Calculations on As4SeS (Pc) (at 1 GPa) with r2SCAN+D3(BJ) yield a density of states within about 0.4 eV of the Fermi energy of 0.297 states/eV per atom.